{"compound": "CuPt", "space_group": "#123", "method": "DFT (PBE)", "D(E) averaged from about 0.2 eV below to about 0.2 eV above E_F [states/eV per atom]": 0.911, "average electron speed at the Fermi level [10⁵ m/s]": 4.057, "E − E(CuPt-type) [meV per atom]": 38.66}
{"compound": "HfTa2C2Si", "space_group": "P-3m1", "system": "at 5 GPa", "method": "DFT (PBE)", "D(E) averaged from about 0.2 eV below to about 0.2 eV above E_F [states/eV per atom]": 0.576}
{"compound": "ZrSn2O", "space_group": "#65", "method": "DFT (PBE)", "D(E) averaged from about 0.2 eV below to about 0.2 eV above E_F [states/eV per atom]": 0.378}
{"compound": "MgCu2-type SrAl2", "space_group": "Fd-3m", "method": "r2SCAN meta-GGA", "D(E) averaged from about 0.2 eV below to about 0.2 eV above E_F [states/eV per atom]": 0.454, "Hill shear modulus [GPa]": 41.03, "Hill-averaged Young's modulus [GPa]": 97.30, "elastic constant C11 [GPa]": 104.2, "elastic constant C12 [GPa]": 25.24, "elastic constant C44 [GPa]": 42.09}